Computed values

When an ordered monolayer of the sulfonic acid C18H38O3S (R-SO3H → RSO3* + ½ H2, R = octadecyl) on bare (0001)-oriented cobalt surface (grafting density 3.17 molecules/nm², 1 per simulation cell) is calculated with r²SCAN+rVV10 on rev-vdW-DF2 geometries (remark: not checked against measurements; uncertain by about 0.2 μB), the adsorption-induced change in the spin magnetic moment of the ferromagnetic slab is 0.6 μB per molecule.